Calculated properties

r²SCAN+rVV10 predicts that 2-butyne adsorbed on bare Cu(111) (undissociated, 1.14 molecules/nm²) has a length of the shortest adsorbate-to-surface C-Cu bond of 2.05 angstrom and a largest Δd(C-C) on adsorption of 0.169 angstrom.